Si on Al's site in AgMg2AlTe4 [I-42m] was studied in r²SCAN+rVV10 with HSE06 band edges, where its zero phonon line (hole capture at charge 0) equals 1.68 eV, its relaxation energy (hole capture at charge 0) equals 0.32 eV, its mean phonon energy (hole capture at charge 0) equals 21 meV, its lower bound on the Huang Rhys factor (hole capture at charge 0) equals 15.7, its classical barrier to nonradiative capture (hole capture at charge 0) equals 1.44 eV and its emission peak if radiative (hole capture at charge 0) equals 1.36 eV.
Within r²SCAN+rVV10, a (0001)-oriented surface of BaB2S4 [R-3c] (top layer Ba, then 3 S, from the bulk band edges) is found to have an ionization potential of 7.16 eV.
Within r²SCAN+rVV10 with HSE06 band edges, F_Se in Cu2CdGeTe2Se2 [Fmm2] (defect formation energy minimized over growth conditions) is found to have a formation energy with Fermi level in mid gap of 1.54 eV.
Within r²SCAN with HSE06 band edges, Cl_O in RbOH·H2O [Cmc21] (4a site at x = 0, y = 0.16, z = 0.49, growth conditions giving the lowest defect formation energy) is found to have a formation energy with Fermi level at valence band top (charge +1) of -2.21 eV and a formation energy with Fermi level at valence band top (charge -1) of 5.87 eV.
Within r²SCAN+U, a (011)-oriented surface of CrVMoO7 [P-1] (top layer O, then O, V and O, from the bulk band edges) is found to have an ionization potential of 8.34 eV.
Within hybrid DFT (HSE06), Ta_Hf-Sr_Hf in HfZrO4 [Pc] (long-range-ordered alloy) (remark: the host may rearrange around Sr_Hf–Ta_Hf(+1)) is found to have a transition level above valence band (+1/-1) of 1.08 eV and a transition level below conduction band (+1/-1) of 4.50 eV.
Within r²SCAN with HSE06 band edges, v_Hf in Ba2HfTiO6 [P4mm] (remark: further charges may be stable) is found to have a zero phonon line (electron capture at charge 0) of 2.74 eV, a relaxation energy (electron capture at charge 0) of 1.01 eV, a mean phonon energy (electron capture at charge 0) of 93 meV, a lower bound on the Huang Rhys factor (electron capture at charge 0) of 10.9, a classical barrier to nonradiative capture (electron capture at charge 0) of 0.75 eV and an emission peak if radiative (electron capture at charge 0) of 1.73 eV.
Within r²SCAN with HSE06 band edges, O_S in Ga2S3 [Imm2] (2a position with (x, y, z) = (0, 0, 0.24)) is found to have a transition level above valence band (+1/0) of 0.20 eV, a transition level below conduction band (+1/0) of 2.39 eV, a transition level above valence band (0/-2) of 2.56 eV and a transition level below conduction band (0/-2) of 0.03 eV.
F on Se's site in Ag2ZnGeSe4 [I-4] was studied in r²SCAN with HSE06 band edges, where its emission width at 300 K (hole capture at charge -1) equals 0.25 eV.
Within CCSD(T) embedded in RPA+, F hopping between interstitial positions in diamond-cubic Si (q = -1) (remark: not checked against measurements) is found to have a migration barrier (in all three dimensions) of 0.65 eV.
Sn_In in AgCdInS3 [Cm] was studied in r²SCAN+rVV10 with HSE06 band edges (remark: further charges may be stable), where its unpaired electrons (charge +1) equals 0.00 and its unpaired electrons (charge 0) equals 1.
GeNb2O6 [Cc] was studied in DFT (r2SCAN), where its energy above hull equals 17 meV/atom, its cohesive energy equals 6.29 eV/atom and its density equals 5.14 g/cm³.